Computed values

ωB97M-V/SMD//B3LYP-D4 run on HF2⁻-mediated Ge–Si bond scission in the SiGe model cluster GeH(SiH3)2-SiH3 in water, microsolvated by 3 additional H2O, c(etchant) = 1 mol/L, direct path without an adduct (remark: this method missed its lab check; ωB97M-V's barriers for Ge and SiGe are far above those from measured etch rates) finished: gas-phase electronic contribution to the activation free energy at 25 °C = 65.9 kJ/mol, ΔΔG‡_solv (continuum model, 25 °C) = 52.8 kJ/mol, ZPE part of the Gibbs barrier (25 °C) = -2.8 kJ/mol, thermal enthalpy part of the Gibbs energy barrier at 25 °C = 2.9 kJ/mol, −TΔ‡S (25 °C) = 48.5 kJ/mol
ωB97M-V/SMD//B3LYP-D4 run on aqueous cleavage of the Al-O bond of [Al(OH)3-OSi(OH)3]⁻ (a cluster model of a silicate of Al) by water, neat H₂O, hydrolytic route, 3 added explicit H₂O (remark: this method missed its lab check; the metal has fewer neighbors than in many solids, so may react far more easily than its film; the metal may hold too few waters; ωB97M-V's barriers on metals are below measured ones; forms with a further bridge, which can be much lower, were left out) finished: gas-phase electronic contribution to the activation free energy at 25 °C = 71.3 kJ/mol, ΔΔG‡_solv (continuum model, 25 °C) = 16.8 kJ/mol, ZPE part of the Gibbs barrier (25 °C) = -19.1 kJ/mol, thermal enthalpy part of the Gibbs energy barrier at 25 °C = -4.5 kJ/mol, −TΔ‡S (25 °C) = 8.6 kJ/mol
ωB97M-V/SMD//B3LYP-D4 run on cleavage of the Si–O bond of Si(CH3)(OH)2–OSiH3, a molecular model of a low-κ organosilicate dielectric, by HF together with HCl in water, extra explicit H2O: 3, etchant: 1 mol/L, preassociated, mechanism: associative (remark: this method missed its lab check) finished: gas-phase electronic contribution to the activation free energy at 25 °C = -40.2 kJ/mol, ΔΔG‡_solv (continuum model, 25 °C) = 35.0 kJ/mol, ZPE part of the Gibbs barrier (25 °C) = 9.2 kJ/mol, thermal enthalpy part of the Gibbs energy barrier at 25 °C = 0.7 kJ/mol, −TΔ‡S (25 °C) = 53.3 kJ/mol
ωB97M-V/SMD//B3LYP-D4 run on the aqueous cleavage of the Si-O bond of SiH2(OH)-OSiH3 (a cluster model of hydrogen silsesquioxane) by HF, 3 further explicit waters, etchant at 1 mol/L, associative path (remark: this method missed its lab check) finished: gas-phase electronic contribution to the activation free energy at 25 °C = 27.5 kJ/mol, ΔΔG‡_solv (continuum model, 25 °C) = -37.2 kJ/mol, ZPE part of the Gibbs barrier (25 °C) = 4.7 kJ/mol, thermal enthalpy part of the Gibbs energy barrier at 25 °C = -2.7 kJ/mol, −TΔ‡S (25 °C) = 54.9 kJ/mol
ωB97M-V/SMD//B3LYP-D4 run on OH⁻-mediated Si–O bond scission in aqueous Si(OH)3-OZr(OH)3 (a molecular model of zirconium silicate), microsolvated by 3 extra waters, 1 mol/L etchant, associative route (remark: this method missed its lab check; the metal has fewer neighbors than in many solids, so may react far more easily than its film; the metal may hold too few waters; forms with a further bridge, which can be much lower, were left out) finished: gas-phase electronic contribution to the activation free energy at 25 °C = 78.3 kJ/mol, ΔΔG‡_solv (continuum model, 25 °C) = 4.0 kJ/mol, ZPE part of the Gibbs barrier (25 °C) = -5.1 kJ/mol, thermal enthalpy part of the Gibbs energy barrier at 25 °C = 0.7 kJ/mol, −TΔ‡S (25 °C) = -1.4 kJ/mol
ωB97M-V/SMD//B3LYP-D4 run on the aqueous cleavage of the Si-N bond of Si(NH2)2F-NHSiH3 (a cluster model of silicon nitride) by F⁻, 1 further explicit water, etchant at 1 mol/L, associative path (remark: this method missed its lab check; with so few waters the separated reactants lie too high, so the etchant seems too reactive; ωB97M-V's Si-N barriers are far below those from measured etch rates) finished: gas-phase electronic contribution to the activation free energy at 25 °C = 146.0 kJ/mol, ΔΔG‡_solv (continuum model, 25 °C) = -46.3 kJ/mol, ZPE part of the Gibbs barrier (25 °C) = -9.8 kJ/mol, thermal enthalpy part of the Gibbs energy barrier at 25 °C = 1.9 kJ/mol, −TΔ‡S (25 °C) = -5.7 kJ/mol
ωB97M-V/SMD//B3LYP-D4 run on the aqueous oxidation of the Si-Si bond of Si(SiH3)2(OH)-SiH3 (a cluster model of silicon) by H2O2, 3 further explicit waters, etchant at 1 mol/L, multistep oxidation (remark: this method missed its lab check) finished: gas-phase electronic contribution to the activation free energy at 25 °C = 21.2 kJ/mol, ΔΔG‡_solv (continuum model, 25 °C) = 22.1 kJ/mol, ZPE part of the Gibbs barrier (25 °C) = 0.9 kJ/mol, thermal enthalpy part of the Gibbs energy barrier at 25 °C = -4.7 kJ/mol, −TΔ‡S (25 °C) = 63.8 kJ/mol
ωB97M-V/SMD//B3LYP-D4 run on splitting of the silicon model compound Si(SiH3)2(OH)-SiH3 at the Si-Si bond by H3PO4 in water, microsolvated by 3 additional H2O, c(etchant) = 1 mol/L, direct path without an adduct (remark: this method missed its lab check) finished: gas-phase electronic contribution to the activation free energy at 25 °C = 18.3 kJ/mol, ΔΔG‡_solv (continuum model, 25 °C) = 34.6 kJ/mol, ZPE part of the Gibbs barrier (25 °C) = 6.9 kJ/mol, thermal enthalpy part of the Gibbs energy barrier at 25 °C = -5.0 kJ/mol, −TΔ‡S (25 °C) = 66.4 kJ/mol
ωB97M-V/SMD//B3LYP-D4 run on reaction of the silicon oxynitride model cluster Si(NH2)(OH)2-OSiH3 with HF in water to break the Si–O bond, microsolvated by 3 extra waters, 1 mol/L etchant, associative route (remark: this method missed its lab check; probably overstates the barrier, as another protonated group would leave first) finished: gas-phase electronic contribution to the activation free energy at 25 °C = 74.7 kJ/mol, ΔΔG‡_solv (continuum model, 25 °C) = 0.3 kJ/mol, ZPE part of the Gibbs barrier (25 °C) = -11.0 kJ/mol, thermal enthalpy part of the Gibbs energy barrier at 25 °C = -6.8 kJ/mol, −TΔ‡S (25 °C) = 18.3 kJ/mol
ωB97M-V/SMD//B3LYP-D4 run on oxidation of the Ge–H bond in the germanium cluster model GeH(GeH3)F-H by HO2⁻ in water, multistep oxidation in 1 M etchant with 3 extra explicit solvent waters (remark: this method missed its lab check; probably too high, as this functional overestimates saddles with a long O-O bond; ωB97M-V's barriers for Ge and SiGe are far above those from measured etch rates) finished: gas-phase electronic contribution to the activation free energy at 25 °C = 125.9 kJ/mol, ΔΔG‡_solv (continuum model, 25 °C) = 1.5 kJ/mol, ZPE part of the Gibbs barrier (25 °C) = -7.8 kJ/mol, thermal enthalpy part of the Gibbs energy barrier at 25 °C = -1.9 kJ/mol, −TΔ‡S (25 °C) = 3.9 kJ/mol
ωB97M-V/SMD//B3LYP-D4 run on aqueous cleavage of the Sn-O bond of Sn(OH)3-OIn(OH)2(H2O) (a cluster model of an oxide of In, Ga, Zn or Sn, such as IGZO or ITO) by HF with H3O⁺, 3 extra explicit H2O, [preassociated etchant] = 1 M, via initial coordination of the entering group to the metal (remark: this method missed its lab check; the metal has fewer neighbors than in many solids, so may react far more easily than its film; the metal may hold too few waters; ωB97M-V's barriers on metals are below measured ones; forms with a further bridge, which can be much lower, were left out) finished: gas-phase electronic contribution to the activation free energy at 25 °C = 72.1 kJ/mol, ΔΔG‡_solv (continuum model, 25 °C) = -15.4 kJ/mol, ZPE part of the Gibbs barrier (25 °C) = 0.5 kJ/mol, thermal enthalpy part of the Gibbs energy barrier at 25 °C = 0.6 kJ/mol, −TΔ‡S (25 °C) = -3.6 kJ/mol
ωB97M-V/SMD//B3LYP-D4 run on aqueous cleavage of the B-O bond of B(OH)2-OSi(OH)3 (a cluster model of borosilicate glass) by HF with acetic acid, extra explicit H2O: 3, etchant: 1 mol/L, preassociated, mechanism: associative (remark: this method missed its lab check) finished: gas-phase electronic contribution to the activation free energy at 25 °C = -47.2 kJ/mol, ΔΔG‡_solv (continuum model, 25 °C) = 17.2 kJ/mol, ZPE part of the Gibbs barrier (25 °C) = 9.7 kJ/mol, thermal enthalpy part of the Gibbs energy barrier at 25 °C = -3.0 kJ/mol, −TΔ‡S (25 °C) = 63.7 kJ/mol
ωB97M-V/SMD//B3LYP-D4 run on H3PO4-assisted Si(NHSiH3)(NH2)2-NHSiH3 + H2O reaction (aqueous Si–N cleavage, silicon nitride cluster model), microsolvated by 3 extra waters, 1 mol/L etchant, associative route (remark: this method missed its lab check; probably overstates the barrier, as another protonated group would leave first; ωB97M-V's Si-N barriers are far below those from measured etch rates) finished: gas-phase electronic contribution to the activation free energy at 25 °C = 148.5 kJ/mol, ΔΔG‡_solv (continuum model, 25 °C) = -126.6 kJ/mol, ZPE part of the Gibbs barrier (25 °C) = 7.5 kJ/mol, thermal enthalpy part of the Gibbs energy barrier at 25 °C = -3.3 kJ/mol, −TΔ‡S (25 °C) = 9.0 kJ/mol
ωB97M-V/SMD//B3LYP-D4 run on aq. HO2⁻ oxidation of Si(OH)3-SiH2OH (Si-Si bond, Si cluster model), multistep oxidation in 1 M etchant with 3 extra explicit solvent waters (remark: this method missed its lab check; rough, as its top isn't a saddle) finished: gas-phase electronic contribution to the activation free energy at 25 °C = 64.0 kJ/mol, ΔΔG‡_solv (continuum model, 25 °C) = -25.5 kJ/mol, ZPE part of the Gibbs barrier (25 °C) = -9.9 kJ/mol, thermal enthalpy part of the Gibbs energy barrier at 25 °C = 1.0 kJ/mol, −TΔ‡S (25 °C) = -2.6 kJ/mol
ωB97M-V/SMD//B3LYP-D4 run on the aqueous cleavage of the Si-Sn bond of SiH2(OH)-SnH3 (a cluster model of SiGeSn) by HF2⁻, 3 further explicit waters, etchant at 1 mol/L, direct path with no adduct (remark: this method missed its lab check) finished: gas-phase electronic contribution to the activation free energy at 25 °C = -49.6 kJ/mol, ΔΔG‡_solv (continuum model, 25 °C) = 54.0 kJ/mol, ZPE part of the Gibbs barrier (25 °C) = 1.0 kJ/mol, thermal enthalpy part of the Gibbs energy barrier at 25 °C = -1.0 kJ/mol, −TΔ‡S (25 °C) = 53.2 kJ/mol
ωB97M-V/SMD//B3LYP-D4 run on scission of the Si–N bond in a corner Si(OH)-NH moiety of the Si4(NH)6 cage, a molecular model of silicon nitride with H substituents at the remaining corners, by H3PO4 in an aqueous medium, microsolvated by 3 extra waters, 1 mol/L etchant, associative route (remark: this method missed its lab check; ωB97M-V's Si-N barriers are far below those from measured etch rates) finished: gas-phase electronic contribution to the activation free energy at 25 °C = 14.0 kJ/mol, ΔΔG‡_solv (continuum model, 25 °C) = -12.0 kJ/mol, ZPE part of the Gibbs barrier (25 °C) = 4.2 kJ/mol, thermal enthalpy part of the Gibbs energy barrier at 25 °C = -3.0 kJ/mol, −TΔ‡S (25 °C) = 7.3 kJ/mol
ωB97M-V/SMD//B3LYP-D4 run on Si-N cleavage reaction in silicon nitride wet etching by aqueous OH⁻ (model cluster Si(NH2)(OH)2-N(SiH3)2), microsolvated by 3 extra waters, 1 mol/L etchant, associative route (remark: this method missed its lab check; ωB97M-V's Si-N barriers are far below those from measured etch rates) finished: gas-phase electronic contribution to the activation free energy at 25 °C = 88.3 kJ/mol, ΔΔG‡_solv (continuum model, 25 °C) = -41.2 kJ/mol, ZPE part of the Gibbs barrier (25 °C) = 1.0 kJ/mol, thermal enthalpy part of the Gibbs energy barrier at 25 °C = -1.4 kJ/mol, −TΔ‡S (25 °C) = 3.1 kJ/mol
ωB97M-V/SMD//B3LYP-D4 run on the aqueous cleavage of the Si-Si bond of SiH(OH)2-SiH3 (a cluster model of silicon) by HF2⁻, 3 further explicit waters, etchant at 1 mol/L, associative path (remark: this method missed its lab check) finished: gas-phase electronic contribution to the activation free energy at 25 °C = -83.8 kJ/mol, ΔΔG‡_solv (continuum model, 25 °C) = 77.0 kJ/mol, ZPE part of the Gibbs barrier (25 °C) = 8.1 kJ/mol, thermal enthalpy part of the Gibbs energy barrier at 25 °C = -0.2 kJ/mol, −TΔ‡S (25 °C) = 50.3 kJ/mol
ωB97M-V/SMD//B3LYP-D4 run on Y-O bond-breaking step in the wet etch of Y(OH)2(H2O)-OSi(OH)3 (cluster model of Y silicate) by aqueous HF with H3O⁺, 3 extra explicit H2O, [preassociated etchant] = 1 M, via initial coordination of the entering group to the metal (remark: this method missed its lab check; the metal has fewer neighbors than in many solids, so may react far more easily than its film; the metal may hold too few waters; ωB97M-V's barriers on metals are below measured ones; forms with a further bridge, which can be much lower, were left out) finished: gas-phase electronic contribution to the activation free energy at 25 °C = 79.8 kJ/mol, ΔΔG‡_solv (continuum model, 25 °C) = -38.3 kJ/mol, ZPE part of the Gibbs barrier (25 °C) = 4.2 kJ/mol, thermal enthalpy part of the Gibbs energy barrier at 25 °C = -5.5 kJ/mol, −TΔ‡S (25 °C) = 11.5 kJ/mol
ωB97M-V/SMD//B3LYP-D4 run on the aqueous cleavage of the Si-N bond of SiF3-NHSiH3 (a cluster model of silicon nitride) by NH2OH (by its O), 3 further explicit waters, etchant at 1 mol/L, associative path (remark: this method missed its lab check; another path, with a much lower barrier, may be taken instead; ωB97M-V's Si-N barriers are far below those from measured etch rates) finished: gas-phase electronic contribution to the activation free energy at 25 °C = 67.8 kJ/mol, ΔΔG‡_solv (continuum model, 25 °C) = -33.2 kJ/mol, ZPE part of the Gibbs barrier (25 °C) = -1.6 kJ/mol, thermal enthalpy part of the Gibbs energy barrier at 25 °C = -0.8 kJ/mol, −TΔ‡S (25 °C) = 2.2 kJ/mol
ωB97M-V/SMD//B3LYP-D4 run on aqueous cleavage of the Si-Si bond of SiH(OH)-SiH2 in the ring SiH(OH)(SiH2)4 (a cluster model of amorphous silicon) by F⁻, microsolvated by 3 extra waters, 1 mol/L etchant, associative route (remark: this method missed its lab check) finished: gas-phase electronic contribution to the activation free energy at 25 °C = -144.5 kJ/mol, ΔΔG‡_solv (continuum model, 25 °C) = 109.6 kJ/mol, ZPE part of the Gibbs barrier (25 °C) = 10.6 kJ/mol, thermal enthalpy part of the Gibbs energy barrier at 25 °C = -3.3 kJ/mol, −TΔ‡S (25 °C) = 64.0 kJ/mol
ωB97M-V/SMD//B3LYP-D4 run on aqueous cleavage of the Ge-O bond of GeH3-OH by H2O2 (keeping its O-O bond), microsolvated by 3 extra waters, 1 mol/L etchant, associative route (remark: this method missed its lab check) finished: gas-phase electronic contribution to the activation free energy at 25 °C = 31.7 kJ/mol, ΔΔG‡_solv (continuum model, 25 °C) = 15.1 kJ/mol, ZPE part of the Gibbs barrier (25 °C) = -4.5 kJ/mol, thermal enthalpy part of the Gibbs energy barrier at 25 °C = -3.7 kJ/mol, −TΔ‡S (25 °C) = 52.4 kJ/mol
ωB97M-V/SMD//B3LYP-D4 run on F⁻ attack on a Hf(OH)3-OHf(OH)3 cluster representing HfO2 with Hf–O bond rupture in aqueous medium, 1 further explicit water, etchant at 1 mol/L, a path on which the metal first binds the new group (remark: this method missed its lab check; the metal has fewer neighbors than in many solids, so may react far more easily than its film; the metal may hold too few waters; with so few waters the separated reactants lie too high, so the etchant seems too reactive; ωB97M-V's barriers on metals are below measured ones; forms with a further bridge, which can be much lower, were left out) finished: gas-phase electronic contribution to the activation free energy at 25 °C = 57.7 kJ/mol, ΔΔG‡_solv (continuum model, 25 °C) = 4.8 kJ/mol, ZPE part of the Gibbs barrier (25 °C) = -1.2 kJ/mol, thermal enthalpy part of the Gibbs energy barrier at 25 °C = -2.9 kJ/mol, −TΔ‡S (25 °C) = 5.7 kJ/mol
ωB97M-V/SMD//B3LYP-D4 run on aq. HO2⁻ oxidation of Si(OH)3-SiH3 (Si-Si bond, Si cluster model), no additional explicit water molecules, 1 M etchant, stepwise oxidation (remark: this method missed its lab check; with so few waters the separated reactants lie too high, so the etchant seems too reactive) finished: gas-phase electronic contribution to the activation free energy at 25 °C = 20.1 kJ/mol, ΔΔG‡_solv (continuum model, 25 °C) = 4.5 kJ/mol, ZPE part of the Gibbs barrier (25 °C) = 1.6 kJ/mol, thermal enthalpy part of the Gibbs energy barrier at 25 °C = -2.9 kJ/mol, −TΔ‡S (25 °C) = 7.5 kJ/mol
ωB97M-V/SMD//B3LYP-D4 run on the aqueous cleavage of the In-O bond of In(OH)2(H2O)-OGa(OH)2(H2O) (a cluster model of an oxide of In, Ga, Zn or Sn, such as IGZO or ITO) by F⁻, 3 further explicit waters, etchant at 1 mol/L, a path on which the metal first binds the new group (remark: this method missed its lab check; the metal has fewer neighbors than in many solids, so may react far more easily than its film; the metal may hold too few waters; ωB97M-V's barriers on metals are below measured ones; forms with a further bridge, which can be much lower, were left out) finished: gas-phase electronic contribution to the activation free energy at 25 °C = -15.1 kJ/mol, ΔΔG‡_solv (continuum model, 25 °C) = 42.6 kJ/mol, ZPE part of the Gibbs barrier (25 °C) = 0.7 kJ/mol, thermal enthalpy part of the Gibbs energy barrier at 25 °C = -2.4 kJ/mol, −TΔ‡S (25 °C) = 4.1 kJ/mol
ωB97M-V/SMD//B3LYP-D4 run on the aqueous cleavage of the Si-C bond of Si(OSiH3)3-CH3 (a cluster model of a low-k organosilicate) by HF with H3O⁺, 3 further explicit waters, etchant at 1 mol/L, its parts already together, associative path (remark: this method missed its lab check) finished: gas-phase electronic contribution to the activation free energy at 25 °C = 96.1 kJ/mol, ΔΔG‡_solv (continuum model, 25 °C) = 7.2 kJ/mol, ZPE part of the Gibbs barrier (25 °C) = 9.1 kJ/mol, thermal enthalpy part of the Gibbs energy barrier at 25 °C = -2.0 kJ/mol, −TΔ‡S (25 °C) = 63.7 kJ/mol
ωB97M-V/SMD//B3LYP-D4 run on HF-induced splitting of Si(OSiH3)2(OH)-OSiH3 (SiO2 model cluster) at its Si–O bond under aqueous conditions, microsolvated by 3 extra waters, 1 mol/L etchant, associative route (remark: this method missed its lab check) finished: gas-phase electronic contribution to the activation free energy at 25 °C = 0.6 kJ/mol, ΔΔG‡_solv (continuum model, 25 °C) = -10.8 kJ/mol, ZPE part of the Gibbs barrier (25 °C) = 9.8 kJ/mol, thermal enthalpy part of the Gibbs energy barrier at 25 °C = -3.8 kJ/mol, −TΔ‡S (25 °C) = 63.0 kJ/mol
ωB97M-V/SMD//B3LYP-D4 run on the aqueous cleavage of the Si-N bond of Si(NHSiH3)F2-NHSiH3 (a cluster model of silicon nitride) by H3PO4, 3 further explicit waters, etchant at 1 mol/L, associative path (remark: this method missed its lab check; ωB97M-V's Si-N barriers are far below those from measured etch rates) finished: gas-phase electronic contribution to the activation free energy at 25 °C = -77.8 kJ/mol, ΔΔG‡_solv (continuum model, 25 °C) = 47.8 kJ/mol, ZPE part of the Gibbs barrier (25 °C) = 3.5 kJ/mol, thermal enthalpy part of the Gibbs energy barrier at 25 °C = -4.2 kJ/mol, −TΔ‡S (25 °C) = 66.2 kJ/mol
ωB97M-V/SMD//B3LYP-D4 run on the aqueous cleavage of the Si-O bond of Si(OH)3-OSi(OH)3 (a cluster model of SiO2) by water (helped by acetic acid), 3 further explicit waters, etchant at 1 mol/L, associative path (remark: this method missed its lab check) finished: gas-phase electronic contribution to the activation free energy at 25 °C = 18.9 kJ/mol, ΔΔG‡_solv (continuum model, 25 °C) = -8.5 kJ/mol, ZPE part of the Gibbs barrier (25 °C) = 8.1 kJ/mol, thermal enthalpy part of the Gibbs energy barrier at 25 °C = -8.8 kJ/mol, −TΔ‡S (25 °C) = 74.8 kJ/mol
ωB97M-V/SMD//B3LYP-D4 run on the aqueous cleavage of the Si-O bond of Si(OH)2F-OSiH3 (a cluster model of SiO2) by OH⁻, 1 further explicit water, etchant at 1 mol/L, associative path (remark: this method missed its lab check; with so few waters the separated reactants lie too high, so the etchant seems too reactive) finished: gas-phase electronic contribution to the activation free energy at 25 °C = 20.2 kJ/mol, ΔΔG‡_solv (continuum model, 25 °C) = 24.6 kJ/mol, ZPE part of the Gibbs barrier (25 °C) = -2.8 kJ/mol, thermal enthalpy part of the Gibbs energy barrier at 25 °C = -3.8 kJ/mol, −TΔ‡S (25 °C) = 10.0 kJ/mol
ωB97M-V/SMD//B3LYP-D4 run on the aqueous cleavage of the Ge-Si bond of Ge(OSiH3)3-SiH3 (a cluster model of SiGe under its native oxide) by OH⁻, 3 further explicit waters, etchant at 1 mol/L, associative path (remark: this method missed its lab check; ωB97M-V's barriers for Ge and SiGe are far above those from measured etch rates) finished: gas-phase electronic contribution to the activation free energy at 25 °C = 128.8 kJ/mol, ΔΔG‡_solv (continuum model, 25 °C) = -4.5 kJ/mol, ZPE part of the Gibbs barrier (25 °C) = -11.2 kJ/mol, thermal enthalpy part of the Gibbs energy barrier at 25 °C = 2.6 kJ/mol, −TΔ‡S (25 °C) = -9.2 kJ/mol
ωB97M-V/SMD//B3LYP-D4 run on the aqueous cleavage of the Al-O bond of Al(OH)2(H2O)-OAl(OH)2(H2O) (a cluster model of Al2O3) by HCl, 3 further explicit waters, etchant at 1 mol/L, its parts already together, a path on which the metal first binds the new group (remark: this method missed its lab check; the metal has fewer neighbors than in many solids, so may react far more easily than its film; the metal may hold too few waters; ωB97M-V's barriers on metals are below measured ones; forms with a further bridge, which can be much lower, were left out) finished: gas-phase electronic contribution to the activation free energy at 25 °C = 22.5 kJ/mol, ΔΔG‡_solv (continuum model, 25 °C) = 40.7 kJ/mol, ZPE part of the Gibbs barrier (25 °C) = -3.3 kJ/mol, thermal enthalpy part of the Gibbs energy barrier at 25 °C = -2.5 kJ/mol, −TΔ‡S (25 °C) = 4.6 kJ/mol